Computed values

amorphous mixed oxide of indium, gallium and zinc in the atomic proportions 5:1:3, Zn atom (bonded to 4 O; 3.54 Å from the defect) at an O vacancy holding one H (charge +1; as H on metal; the missing O was bonded to 3 In and 1 Zn; nearest metals Zn at 1.9 Å, In at 2.1 Å, In at 2.2 Å, In at 2.8 Å and Zn at 3.0 Å) / r²SCAN (remark: not checked against measurements; a learned potential made the glass; without the cell's charged background, about 0.2 eV higher per unit of positive charge; with the core hole its sign may differ) / ΔEB(Zn 1s, initial state) with respect to the pristine-film Zn average: -0.19 eV / initial-state Zn 1s core-level binding energy shift relative to the same atom in the defect-free structure: 0.06 eV
bulk GaP (F-43m) in which 3.12% of the gallium sites are occupied by tin (impurity density 7.7×10²⁰ cm⁻³), periodic array of neutral dopants, at the undoped r2SCAN lattice, no spin-orbit coupling / LAK on r2SCAN geometries (remark: not checked against measurements) / EV(doped) − EV(undoped) with the host cores aligned: -0.040 eV / band-unfolding weight of the VBM state: 100 % / projection of the VBM state onto Sn: 0.8 % / CBM shift upon doping, with host-core alignment: -0.078 eV / conduction-band-edge spectral weight after doping: 95 % / proportion of the CBM wavefunction residing on Sn: 7.5 %
rutile stannic oxide, Os_Sn, charge +1, spin 3/2, about D2h symmetry, nucleus: Os with 6 O at 1.96 to 1.98 Å, part of the defect and with the most spin / HSE06 (remark: transition-metal guests' couplings missed their lab check; much of the isotropic part may be the PAW potential's error; the PAW potential made test molecules' isotropic parts too large; the orbital term is left out, and may be large; the isotropic part lacks core polarization; in a test radical the isotropic part was over 25% off the all-electron value) / osmium-189 hyperfine tensor eigenvalue closest to zero: -293 MHz / intermediate-magnitude principal value of the ¹⁸⁹Os hyperfine tensor: -299 MHz / ¹⁸⁹Os HFC tensor eigenvalue with the largest absolute value: -302 MHz
gas-phase conversion of Pt(CH3)2(CO)2 to Pt(SiH3)(CH3)(CO)2 via silylation by Si2H6 with release of SiH3CH3 / ωB97M-V//ωB97X-D3(BJ) (remark: not checked against measurements; a far lower saddle may exist) / enthalpy of the singlet transition state for step 2 of 2 relative to the separated reactants at 298 K: 79.0 kJ mol⁻¹
abstraction GeCl4(g) + GeH3(g) → GeCl3(g) + GeH3Cl(g) / ωB97X-D3(BJ) / new Ge–Cl bond length in the second product: 2.15 angstrom / Mayer bond order (MBO) of the newly formed Ge–Cl bond in the second product: 1.01 / Hirshfeld charge on Ge in the second product: 0.33 e
antipolar orthorhombic (Pbca) HfO2 doped with 12.5 cat.% Tm, charge-compensated by oxygen vacancies on 3.12% of the O sites, stress-free, one quasi-random Hf28Tm4O62 cell / LDA (remark: not checked against measurements) / shortest pseudocubic lattice parameter: 4.991 angstrom / intermediate axis length of the pseudocubic unit cell: 5.055 angstrom / longest pseudocubic axis: 5.189 angstrom
the aqueous equilibrium [Ba(H2O)9]²⁺ + C2H3O2⁻ ⇌ [Ba(C2H3O2)(H2O)8]⁺ + H2O, ligand, in any protonation state: acetate / r2SCAN-D4/SMD//B3LYP-D4 with 12 explicit outer waters (remark: the same calculation in ωB97M-V/SMD missed its lab check; the method's mean absolute error on like measurements is 2.9 log units) / common logarithm of the equilibrium binding constant at 25 °C: 3.4
Ge(C7H4O3)(OH)3⁻ (aq), trigonal bipyramidal, singlet, ligand bound by 1 carboxyl O and 1 phenolic O; ligand, in any protonation state: salicylate / ωB97M-V/SMD//B3LYP-D4 with no outer waters / intrinsic atomic orbital (IAO) charge of the Ge atom: 1.73 e / intrinsic atomic orbital charge on the salicylate ligand: -1.22 e / average net charge per OH⁻ ligand from IAO population analysis: -0.50 e / q_IAO(most positive H): 0.404 e